Relaxed structures from a DFT study of an O vacancy near the interface of SiO2 on Si0.5Ge0.5(001) strained to Si

They can include metastable forms and reference structures, such as a clean host or a free molecule. Learned potentials proposed many of the starting structures, and made any amorphous part.

A periodic cell (Ge44H6O68Si89, charge +2), relaxed in r2SCAN:
207
Lattice="10.8886 0 0 0 10.8886 0 0.5626 0.159 30.5215" pbc="T T T"
O 2.857 8.166 0.136
O 8.375 2.673 0.252
Si 4.382 4.152 0.576
Si 1.684 7.087 0.556
Si 3.942 9.322 0.594
Si 1.316 1.222 0.66
Si 7.279 1.541 0.73
Si 7.494 7.345 0.738
Si 9.129 9.111 0.707
Si 9.455 3.79 0.801
Si 2.8 5.399 1.861
Ge 0.124 8.234 1.948
Ge 5.619 8.223 1.934
Ge 5.699 2.797 2.017
Si 8.311 5.495 1.986
Si 2.814 10.878 1.987
Ge 0.119 2.631 2.142
Si 8.28 10.821 2.11
Ge 4.217 1.386 3.343
Ge 4.204 6.764 3.291
Si 1.532 4.078 3.374
Si 7.008 4.149 3.438
Ge 9.711 6.791 3.415
Si 1.489 9.548 3.4
Ge 9.63 1.274 3.527
Si 6.878 9.548 3.469
Si 2.882 2.758 4.796
Ge 0.171 5.39 4.849
Ge 5.558 5.432 4.831
Si 2.872 8.17 4.752
Si 8.302 8.186 4.806
Si 8.313 2.76 4.855
Ge 0.145 10.804 4.924
Ge 5.53 10.894 4.87
Ge 1.544 1.369 6.223
Ge 6.961 1.382 6.245
Si 4.196 4.081 6.228
Si 9.662 4.062 6.25
Ge 1.565 6.803 6.214
Ge 6.97 6.812 6.226
Si 4.156 9.507 6.217
Si 9.613 9.484 6.268
Si 8.303 5.399 7.646
Ge 0.15 2.73 7.686
Ge 5.582 2.765 7.676
Si 2.872 5.413 7.667
Ge 0.149 8.159 7.661
Ge 5.566 8.199 7.659
Si 2.84 10.844 7.656
Si 8.29 10.86 7.67
Ge 4.181 1.352 9.031
Ge 9.649 6.76 9.048
Ge 9.632 1.341 9.089
Si 1.546 4.067 9.064
Si 6.982 4.083 9.075
Ge 4.2 6.796 9.086
Si 1.507 9.516 9.065
Si 6.946 9.534 9.065
Si 8.294 8.155 10.435
Si 2.883 2.732 10.488
Si 8.297 2.742 10.521
Ge 5.604 5.404 10.52
Ge 11.037 5.374 10.489
Si 2.843 8.194 10.503
Ge 11.022 10.83 10.523
Ge 5.552 10.881 10.484
Ge 1.561 1.342 11.89
Ge 6.906 1.386 11.916
Si 4.221 4.051 11.907
Si 9.663 4.061 11.914
Ge 1.531 6.761 11.894
Ge 7.008 6.802 11.909
Si 9.591 9.463 11.858
Si 4.169 9.56 11.887
Si 8.207 10.78 13.231
Ge 11.067 2.716 13.317
Si 2.914 5.397 13.312
Si 8.346 5.405 13.348
Ge 10.939 8.092 13.281
Ge 5.583 8.233 13.257
Ge 5.552 2.766 13.442
Si 2.867 10.874 13.377
Ge 9.597 1.233 14.536
Si 1.469 9.418 14.596
Si 1.59 4.066 14.704
Ge 4.275 6.831 14.676
Si 6.9 9.523 14.742
Si 7.02 4.132 14.791
Ge 4.17 1.356 14.897
Ge 9.615 6.767 14.852
Si 10.933 10.699 15.893
Si 8.369 2.631 16.015
Si 2.813 8.146 16.023
Ge 11.13 5.368 16.168
Ge 5.832 5.701 16.184
Si 8.211 8.216 16.197
Si 3.025 2.979 16.281
Ge 5.595 10.834 16.288
O 1.086 0.882 16.564
Si 10.078 3.578 17.291
Si 4.252 4.581 17.414
Si 9.446 9.737 17.427
Si 7.314 1.138 17.483
Si 1.852 6.566 17.457
Si 3.978 9.514 17.491
Si 0.803 1.967 17.74
O 2.294 2.627 17.753
Ge 6.892 7.152 17.927
O 3.1 5.629 17.968
O 8.432 10.923 17.961
H 3.034 10.486 18.113
H 9.668 3.944 18.656
O 5.057 3.975 18.686
O 10.04 8.957 18.733
O 6.821 1.992 18.773
O 1.177 7.236 18.772
O 11.2 1.139 19.031
Si 5.252 8.474 19.154
Si 6.361 3.392 19.444
O 9.675 6.39 19.425
O 7.601 4.446 19.458
Si 10.686 7.669 19.493
Si 8.111 5.984 19.699
O 5.955 9.877 19.753
Si 10.937 1.246 20.626
O 5.888 3.102 20.938
O 9.35 1.223 20.995
O 11.052 8.144 20.991
O 0.713 2.634 21.078
O 4.638 0.803 21.311
O 7.953 6.274 21.294
Si 5.661 10.448 21.255
O 0.711 10.797 21.268
Si 4.651 7.727 21.415
O 3.285 3.002 21.501
O 3.131 7.24 21.73
Si 4.724 2.354 21.772
O 1.636 5.005 21.817
Si 10.926 9.471 21.919
O 7.047 10.974 21.865
Si 1.795 3.388 22.007
Si 8.608 0.306 22.123
O 4.982 9.2 22.056
O 9.34 9.75 22.129
O 5.603 6.648 22.161
Si 7.049 6.105 22.637
Si 2.422 6.125 22.68
O 6.972 4.564 23.136
O 5.2 2.532 23.309
O 0.749 9.234 23.34
O 1.482 2.885 23.506
O 3.557 5.326 23.527
O 8.773 1.019 23.555
O 1.467 6.786 23.794
O 7.611 6.988 23.877
Si 6.202 3.52 24.119
H 1.916 3.301 24.258
Si 0.668 8.037 24.419
O 10.033 7.596 24.638
Si 8.107 1.246 25.001
O 7.22 2.6 24.97
Si 3.92 5.169 25.086
O 5.327 4.39 25.169
Si 8.575 7.208 25.163
O 7.203 10.835 25.402
O 2.717 4.273 25.731
O 4.041 6.613 25.788
O 1.285 8.514 25.823
O 9.328 1.451 26.043
O 8.682 5.818 26.012
O 8.032 8.409 26.123
O 5.487 8.833 26.177
H 2.727 10.567 26.228
Si 6.925 9.569 26.38
O 0.777 2.712 26.631
Si 4.564 7.689 26.875
Si 2.113 9.409 26.885
Si 2.059 3.601 27.046
Si 10.182 2.259 27.136
O 9.385 3.634 27.501
Si 8.982 5.21 27.478
O 3.279 8.445 27.517
O 3.169 2.662 27.754
O 5.356 4.166 27.904
O 6.947 10.177 27.898
O 5.42 6.856 27.99
O 1.107 9.95 28.047
O 1.661 4.79 28.065
O 5.402 1.463 28.245
O 10.211 6.059 28.156
O 10.399 1.219 28.379
O 7.64 5.393 28.364
Si 4.6 2.847 28.47
Si 6.047 5.48 28.57
Si 6.185 0.235 28.958
Si 0.604 5.549 29.008
Si 11.034 10.769 29.046
O 9.904 9.76 29.663
O 1.419 6.736 29.759
H 7.75 7.271 29.834
O 5.128 10.215 29.802
O 7.269 0.911 29.955
O 4.409 3.156 30.064
O 10.923 4.496 30.096
H 2.443 2.26 30.161
O 5.748 5.415 30.182
O 0.949 0.294 30.396

A periodic cell (Ge44H6O68Si89), relaxed in r2SCAN:
207
Lattice="10.8886 0 0 0 10.8886 0 0.5626 0.159 30.5215" pbc="T T T"
O 2.867 8.15 0.133
O 8.379 2.662 0.25
Si 4.387 4.143 0.613
Si 1.69 7.079 0.586
Si 3.943 9.309 0.622
Si 1.326 1.228 0.698
Si 9.14 9.105 0.741
Si 7.28 1.537 0.758
Si 9.45 3.781 0.826
Si 7.504 7.347 0.763
Si 2.796 5.386 1.868
Ge 5.621 8.219 1.949
Ge 5.711 2.794 2.037
Si 8.314 5.488 1.996
Ge 0.137 8.225 1.964
Si 2.816 10.866 2.002
Si 8.274 10.815 2.118
Ge 0.108 2.625 2.163
Ge 4.204 6.752 3.311
Ge 4.219 1.378 3.363
Si 1.532 4.07 3.398
Ge 9.712 6.783 3.434
Si 1.492 9.543 3.433
Si 7.016 4.149 3.469
Si 6.879 9.543 3.492
Ge 9.622 1.259 3.555
Si 2.886 2.752 4.797
Ge 5.554 5.42 4.839
Si 2.874 8.162 4.751
Si 8.304 8.18 4.806
Si 8.318 2.753 4.857
Ge 0.169 5.383 4.859
Ge 0.143 10.799 4.933
Ge 5.53 10.886 4.881
Ge 1.546 1.368 6.237
Si 4.193 4.07 6.249
Ge 1.568 6.802 6.227
Ge 6.971 6.809 6.237
Si 4.152 9.495 6.233
Ge 6.964 1.382 6.259
Si 9.659 4.052 6.269
Si 9.612 9.474 6.283
Si 8.296 5.391 7.638
Si 2.834 10.837 7.645
Ge 0.155 2.726 7.682
Ge 5.583 2.757 7.673
Si 2.867 5.406 7.659
Ge 0.147 8.155 7.657
Ge 5.572 8.195 7.654
Si 8.288 10.851 7.66
Ge 4.179 1.339 9.034
Ge 9.648 6.75 9.05
Ge 9.631 1.331 9.09
Si 1.545 4.064 9.073
Si 6.981 4.078 9.084
Ge 4.199 6.788 9.088
Si 1.506 9.512 9.071
Si 6.948 9.531 9.073
Si 8.298 8.15 10.418
Si 2.884 2.725 10.468
Si 8.3 2.736 10.502
Ge 5.599 5.396 10.505
Ge 11.03 5.364 10.476
Si 2.845 8.19 10.483
Ge 11.017 10.822 10.509
Ge 5.549 10.872 10.47
Ge 1.56 1.339 11.883
Ge 6.909 1.379 11.907
Si 4.217 4.042 11.902
Si 9.662 4.051 11.912
Ge 1.528 6.759 11.883
Ge 7.007 6.797 11.898
Si 9.588 9.457 11.854
Si 4.168 9.552 11.884
Ge 5.586 8.227 13.231
Si 8.206 10.775 13.213
Ge 11.069 2.712 13.294
Si 2.909 5.392 13.286
Si 8.341 5.398 13.322
Ge 10.94 8.088 13.26
Ge 5.551 2.758 13.418
Si 2.863 10.866 13.353
Ge 9.603 1.223 14.523
Si 1.464 9.413 14.586
Si 1.589 4.062 14.69
Ge 4.277 6.826 14.656
Si 6.896 9.516 14.727
Si 7.02 4.121 14.772
Ge 9.613 6.76 14.831
Ge 4.167 1.35 14.882
Si 10.932 10.689 15.876
Si 8.366 2.623 15.99
Si 2.814 8.138 16.002
Ge 11.126 5.366 16.142
Ge 5.826 5.685 16.158
Si 8.21 8.207 16.17
Si 3.022 2.972 16.254
Ge 5.593 10.829 16.266
O 1.087 0.851 16.583
Si 10.076 3.571 17.263
Si 4.246 4.572 17.388
Si 1.85 6.557 17.43
Si 9.438 9.728 17.4
Si 7.314 1.13 17.457
Si 3.977 9.507 17.475
Si 0.8 1.968 17.722
O 2.292 2.625 17.739
Ge 6.887 7.141 17.903
O 3.097 5.619 17.958
O 8.43 10.915 17.953
H 3.039 10.47 18.12
H 9.665 3.934 18.631
O 5.048 3.967 18.673
O 10.033 8.951 18.719
O 6.821 1.982 18.759
O 1.175 7.223 18.756
O 11.202 1.166 19.039
Si 5.258 8.464 19.128
Si 6.356 3.383 19.418
O 9.671 6.381 19.423
O 7.595 4.438 19.458
Si 10.682 7.66 19.465
Si 8.1 5.981 19.676
O 5.965 9.861 19.753
Si 10.928 1.245 20.624
O 5.883 3.091 20.919
O 9.34 1.216 20.999
O 11.05 8.133 20.971
O 0.698 2.621 21.123
Si 5.657 10.435 21.244
O 4.634 0.792 21.304
O 7.947 6.267 21.281
O 0.697 10.789 21.259
Si 4.655 7.716 21.393
O 3.281 2.99 21.502
O 3.136 7.223 21.729
Si 4.725 2.345 21.755
O 1.634 4.992 21.839
Si 10.915 9.456 21.896
O 7.035 10.967 21.873
Si 1.798 3.375 22.026
O 4.972 9.191 22.048
Si 8.6 0.291 22.117
O 9.328 9.732 22.109
O 5.603 6.651 22.172
Si 7.053 6.101 22.627
Si 2.428 6.119 22.687
O 6.971 4.559 23.13
O 5.203 2.523 23.294
O 0.734 9.225 23.321
O 1.511 2.875 23.532
O 3.557 5.318 23.539
O 8.778 0.986 23.558
O 1.472 6.789 23.796
O 7.626 6.974 23.873
Si 6.203 3.509 24.107
H 1.941 3.304 24.28
Si 0.67 8.04 24.415
O 10.039 7.592 24.65
O 7.227 2.587 24.95
Si 8.114 1.233 25.002
Si 3.926 5.159 25.098
O 5.329 4.37 25.165
Si 8.577 7.2 25.169
O 7.207 10.829 25.415
O 2.723 4.27 25.749
O 4.06 6.605 25.79
O 1.296 8.536 25.806
O 9.339 1.454 26.033
O 8.686 5.814 26.019
O 8.028 8.404 26.121
O 5.488 8.829 26.193
H 2.748 10.565 26.254
Si 6.925 9.566 26.401
O 0.784 2.71 26.644
Si 4.569 7.678 26.89
Si 2.115 9.408 26.898
Si 10.187 2.252 27.146
Si 2.064 3.599 27.071
O 9.383 3.626 27.492
Si 8.987 5.204 27.491
O 3.272 8.425 27.515
O 3.177 2.659 27.767
O 5.36 4.157 27.908
O 6.949 10.175 27.912
O 5.425 6.843 27.996
O 1.098 9.944 28.042
O 1.662 4.79 28.078
O 5.401 1.449 28.246
O 10.221 6.049 28.157
O 10.394 1.202 28.372
O 7.641 5.386 28.365
Si 4.61 2.837 28.492
Si 6.049 5.467 28.593
Si 6.184 0.229 28.987
Si 0.604 5.543 29.038
Si 11.039 10.764 29.067
O 9.918 9.758 29.685
O 1.417 6.731 29.775
O 5.127 10.203 29.812
H 7.757 7.283 29.856
O 7.266 0.917 29.965
O 4.433 3.145 30.077
O 10.911 4.48 30.099
H 2.458 2.282 30.213
O 5.749 5.403 30.194
O 0.981 0.311 30.379

A periodic cell (Ge44H6O68Si89), relaxed in HSE06:
207
Lattice="10.8886 0 0 0 10.8886 0 0.5626 0.159 30.5215" pbc="T T T"
O 2.878 8.15 0.148
O 8.38 2.67 0.268
Si 4.398 4.159 0.612
Si 1.704 7.08 0.596
Si 3.951 9.309 0.635
Si 1.338 1.218 0.704
Si 9.155 9.114 0.748
Si 7.285 1.542 0.765
Si 9.453 3.784 0.84
Si 7.522 7.351 0.78
Si 2.813 5.396 1.877
Ge 5.712 2.797 2.04
Si 8.321 5.491 2.012
Ge 0.146 8.227 1.971
Ge 5.634 8.221 1.958
Si 2.814 10.856 2.014
Si 8.28 10.82 2.121
Ge 0.121 2.624 2.164
Ge 4.214 6.759 3.321
Ge 4.219 1.38 3.364
Si 1.545 4.075 3.397
Ge 9.72 6.788 3.441
Si 1.497 9.54 3.446
Si 7.019 4.152 3.474
Si 6.888 9.549 3.495
Ge 9.628 1.264 3.558
Si 2.891 2.757 4.798
Ge 5.56 5.423 4.843
Si 2.882 8.165 4.758
Si 8.31 8.186 4.807
Si 8.323 2.758 4.857
Ge 0.179 5.384 4.859
Ge 0.146 10.802 4.936
Ge 5.534 10.891 4.88
Ge 1.552 1.373 6.237
Si 4.196 4.074 6.25
Ge 1.576 6.803 6.229
Ge 6.977 6.814 6.237
Si 4.157 9.501 6.233
Ge 6.97 1.385 6.257
Si 9.664 4.057 6.265
Si 9.613 9.478 6.285
Si 8.303 5.394 7.633
Si 2.839 10.84 7.642
Ge 0.157 2.731 7.678
Ge 5.588 2.762 7.669
Si 2.873 5.408 7.66
Ge 0.151 8.158 7.652
Ge 5.575 8.2 7.651
Si 8.291 10.854 7.659
Ge 4.183 1.345 9.028
Ge 9.651 6.754 9.044
Ge 9.633 1.337 9.087
Si 1.548 4.067 9.069
Si 6.987 4.082 9.077
Ge 4.202 6.794 9.085
Si 1.509 9.515 9.064
Si 6.952 9.536 9.069
Si 8.3 8.155 10.409
Si 2.886 2.729 10.46
Si 8.3 2.741 10.495
Ge 5.604 5.399 10.496
Ge 11.034 5.37 10.47
Si 2.845 8.196 10.476
Ge 11.02 10.826 10.499
Ge 5.553 10.877 10.464
Si 9.589 9.461 11.843
Ge 1.564 1.342 11.872
Ge 6.91 1.384 11.903
Si 4.218 4.047 11.889
Si 9.66 4.057 11.9
Ge 1.53 6.765 11.878
Ge 7.009 6.802 11.888
Si 4.166 9.559 11.873
Ge 5.582 8.232 13.215
Si 8.209 10.775 13.202
Ge 11.068 2.717 13.276
Si 2.914 5.396 13.273
Si 8.34 5.402 13.309
Ge 10.94 8.097 13.253
Si 2.864 10.869 13.343
Ge 5.546 2.763 13.408
Ge 9.607 1.228 14.507
Ge 4.275 6.832 14.644
Si 1.468 9.422 14.58
Si 1.59 4.066 14.667
Si 6.892 9.518 14.71
Si 7.016 4.128 14.755
Ge 9.607 6.767 14.816
Ge 4.163 1.353 14.873
Si 10.929 10.694 15.865
Si 8.361 2.627 15.962
Si 2.815 8.143 15.993
Ge 11.126 5.37 16.11
Ge 5.826 5.693 16.143
Si 3.01 2.977 16.236
Si 8.194 8.206 16.153
Ge 5.591 10.828 16.252
O 1.072 0.841 16.601
Si 10.068 3.58 17.227
Si 7.313 1.137 17.433
Si 4.239 4.576 17.365
Si 1.845 6.556 17.409
Si 9.425 9.727 17.37
Si 3.983 9.505 17.468
Si 0.789 1.983 17.711
O 2.277 2.637 17.714
O 3.092 5.622 17.932
Ge 6.881 7.141 17.895
O 8.43 10.923 17.919
H 3.047 10.468 18.109
O 5.049 3.972 18.643
H 9.645 3.961 18.585
O 6.821 1.996 18.727
O 1.159 7.218 18.728
O 10.024 8.942 18.677
O 11.189 1.222 19.047
Si 5.254 8.464 19.128
Si 6.349 3.387 19.396
O 7.587 4.441 19.45
O 9.662 6.389 19.418
Si 10.674 7.666 19.438
Si 8.096 5.981 19.671
O 5.954 9.86 19.751
Si 10.919 1.273 20.63
O 5.862 3.09 20.889
O 11.05 8.159 20.932
O 9.335 1.235 21.01
O 0.683 2.639 21.152
Si 5.653 10.437 21.239
O 0.691 10.809 21.239
O 4.632 0.793 21.297
O 7.946 6.26 21.275
Si 4.661 7.724 21.394
O 3.269 2.982 21.507
Si 4.717 2.345 21.741
O 3.149 7.218 21.724
O 1.64 4.998 21.853
Si 10.913 9.473 21.866
O 7.034 10.964 21.86
Si 1.796 3.383 22.042
O 4.966 9.2 22.044
Si 8.596 0.293 22.112
O 9.328 9.741 22.082
O 5.62 6.673 22.174
Si 7.062 6.109 22.626
Si 2.432 6.13 22.691
O 6.96 4.57 23.129
O 5.208 2.527 23.272
O 0.732 9.239 23.288
O 1.516 2.889 23.548
O 8.768 0.966 23.561
O 3.553 5.335 23.552
O 1.474 6.815 23.785
O 7.655 6.971 23.868
Si 6.197 3.511 24.095
H 1.938 3.322 24.294
Si 0.677 8.072 24.397
O 10.051 7.629 24.655
O 7.223 2.587 24.928
Si 8.112 1.239 25.001
Si 3.927 5.161 25.104
O 5.315 4.352 25.158
Si 8.595 7.219 25.167
O 7.207 10.844 25.438
O 2.717 4.286 25.758
O 4.081 6.602 25.796
O 1.317 8.585 25.772
O 9.341 1.481 26.019
O 8.72 5.84 26.023
O 8.028 8.418 26.112
O 5.494 8.831 26.207
H 2.774 10.592 26.277
Si 6.926 9.575 26.411
O 0.792 2.713 26.653
Si 4.573 7.679 26.895
Si 2.126 9.428 26.89
Si 10.19 2.262 27.139
Si 2.067 3.606 27.078
O 9.394 3.64 27.487
Si 9.003 5.218 27.491
O 3.268 8.426 27.501
O 3.191 2.676 27.766
O 5.385 4.158 27.914
O 6.941 10.18 27.923
O 5.419 6.843 28.006
O 1.096 9.948 28.029
O 1.66 4.784 28.093
O 10.232 6.052 28.171
O 5.399 1.457 28.27
O 7.65 5.407 28.349
O 10.388 1.197 28.353
Si 4.618 2.851 28.498
Si 6.061 5.474 28.594
Si 6.185 0.235 29.001
Si 0.611 5.543 29.053
Si 11.043 10.77 29.056
O 9.934 9.765 29.694
O 1.434 6.72 29.792
O 5.135 10.213 29.835
H 7.782 7.273 29.875
O 7.269 0.923 29.974
O 4.426 3.177 30.075
O 10.909 4.493 30.117
H 2.515 2.268 30.245
O 5.772 5.406 30.194
O 0.993 0.332 30.355
